First-principles data

MgAu2In (Fm-3m), 197Au Mössbauer spectrum
functional: r²SCAN
electric quadrupole splitting at the gold nucleus: 0.00 mm/s

GaZrAu₂ (Fm3̄m), recoil-free γ-ray resonance absorption by gold-197
functional: r²SCAN
electric quadrupole splitting at the gold nucleus: 0.00 mm/s

half-Heusler YAuSn (F-43m), 197Au Mössbauer spectrum
functional: r²SCAN
electric quadrupole splitting at the gold nucleus: 0.00 mm/s

AuNi₆La₁₂ (Im3̄), recoil-free γ-ray resonance absorption by gold-197
functional: r²SCAN
electric quadrupole splitting at the gold nucleus: 0.00 mm/s

Au₂MgLu (Fm3̄m), recoil-free γ-ray resonance absorption by gold-197
functional: r²SCAN
electric quadrupole splitting at the gold nucleus: 0.00 mm/s

AuAgCs₂Cl₆ (Fm3̄m), recoil-free γ-ray resonance absorption by gold-197
functional: r2SCAN+rVV10
electric quadrupole splitting at the gold nucleus: 0.00 mm/s

AuCo₂Te₄ (Fd3̄m), recoil-free γ-ray resonance absorption by gold-197
functional: r²SCAN
electric quadrupole splitting at the gold nucleus: 0.00 mm/s

ZnAuNiTi (F4̄3m), recoil-free γ-ray resonance absorption by gold-197
functional: r²SCAN
electric quadrupole splitting at the gold nucleus: 0.00 mm/s

InAuCuSc (F4̄3m), recoil-free γ-ray resonance absorption by gold-197
functional: r²SCAN
electric quadrupole splitting at the gold nucleus: 0.00 mm/s

ZnAuNiSc (F4̄3m), recoil-free γ-ray resonance absorption by gold-197
functional: r²SCAN
electric quadrupole splitting at the gold nucleus: 0.00 mm/s

InAuNi₂ (Fm3̄m), recoil-free γ-ray resonance absorption by gold-197
functional: r²SCAN
electric quadrupole splitting at the gold nucleus: 0.00 mm/s

ZnAuPtTi (F4̄3m), recoil-free γ-ray resonance absorption by gold-197
functional: r²SCAN
electric quadrupole splitting at the gold nucleus: 0.00 mm/s

AlAuNb₆ (Pm3̄), recoil-free γ-ray resonance absorption by gold-197
functional: r²SCAN
electric quadrupole splitting at the gold nucleus: 0.00 mm/s

AuPtSc₂ (Fm3̄m), recoil-free γ-ray resonance absorption by gold-197
functional: r²SCAN
electric quadrupole splitting at the gold nucleus: 0.00 mm/s

SnAuHf₆ (Pm3̄), recoil-free γ-ray resonance absorption by gold-197
functional: r²SCAN
electric quadrupole splitting at the gold nucleus: 0.00 mm/s

Al₁₂AuSc₄ (Im3̄m), recoil-free γ-ray resonance absorption by gold-197
functional: r²SCAN
electric quadrupole splitting at the gold nucleus: 0.00 mm/s

ZnAuRhSc (F4̄3m), recoil-free γ-ray resonance absorption by gold-197
functional: r²SCAN
electric quadrupole splitting at the gold nucleus: 0.00 mm/s

HoAu2In (Fm-3m), 197Au Mössbauer spectrum
functional: r²SCAN
electric quadrupole splitting at the gold nucleus: 0.00 mm/s

ZnAuAgTi (F4̄3m), recoil-free γ-ray resonance absorption by gold-197
functional: r²SCAN
electric quadrupole splitting at the gold nucleus: 0.00 mm/s

ScAuZnIn (F-43m), 197Au Mössbauer spectrum
functional: r²SCAN
electric quadrupole splitting at the gold nucleus: 0.00 mm/s

ZnAuScY (F4̄3m), recoil-free γ-ray resonance absorption by gold-197
functional: r²SCAN
electric quadrupole splitting at the gold nucleus: 0.00 mm/s

AuCo₆Y₁₂ (Im3̄), recoil-free γ-ray resonance absorption by gold-197
functional: r²SCAN
electric quadrupole splitting at the gold nucleus: 0.00 mm/s

AuPdMgY (F4̄3m), recoil-free γ-ray resonance absorption by gold-197
functional: r²SCAN
electric quadrupole splitting at the gold nucleus: 0.00 mm/s

AuAgMgLa (F4̄3m), recoil-free γ-ray resonance absorption by gold-197
functional: r²SCAN
electric quadrupole splitting at the gold nucleus: 0.00 mm/s

InZnAuLa (F4̄3m), recoil-free γ-ray resonance absorption by gold-197
functional: r²SCAN
electric quadrupole splitting at the gold nucleus: 0.00 mm/s

MgAuGa (F-43m), 197Au Mössbauer spectrum
functional: r²SCAN
electric quadrupole splitting at the gold nucleus: 0.00 mm/s

AuCr2S4 (Fd-3m), 197Au Mössbauer spectrum
functional: r²SCAN
electric quadrupole splitting at the gold nucleus: 0.00 mm/s

AuFr₂AsCl₆ (Fm3̄m), recoil-free γ-ray resonance absorption by gold-197
functional: r2SCAN+rVV10
electric quadrupole splitting at the gold nucleus: 0.00 mm/s

Zn₄AuCu₅ (P4/mmm), recoil-free γ-ray resonance absorption by gold-197
functional: r²SCAN
electric quadrupole splitting at the gold nucleus: 0.00 mm/s

LaPt4Au (F-43m), 197Au Mössbauer spectrum
functional: r²SCAN
electric quadrupole splitting at the gold nucleus: 0.00 mm/s

AuPd₅Se₈ (F4̄3m), recoil-free γ-ray resonance absorption by gold-197
functional: r²SCAN
electric quadrupole splitting at the gold nucleus: 0.00 mm/s

HfPdAuIn (F-43m), 197Au Mössbauer spectrum
functional: r²SCAN
electric quadrupole splitting at the gold nucleus: 0.00 mm/s